Calculated properties

1. LiPaUO6 [Pbcn]: DFT-r2SCAN ΔEf -3.33 eV per atom
2. Pd2S [Fmm2]: r2SCAN+rVV10 ΔEf -0.29 eV per atom
3. Zr3PtB3 [P2/m, No. 10]: DFT-r2SCAN ΔEf -0.95 eV per atom
4. half-Heusler MnCoSb: DFT-r2SCAN ΔEf -0.14 eV per atom
5. copper(II) sulphide [R-3m, No. 166]: r2SCAN+rVV10 ΔEf -0.29 eV per atom; vs experiment: CuS (hexagonal, P63/mmc): formation enthalpy = -53 kJ/mol
6. Ta2TcC2 [P4/nmm, No. 129]: DFT-r2SCAN ΔEf -0.59 eV per atom
7. AlMo4N5 [P6_3/mmc, No. 194]: DFT-r2SCAN ΔEf -0.57 eV per atom
8. Nb8Si [Cmcm, No. 63]: DFT-r2SCAN ΔEf -0.17 eV per atom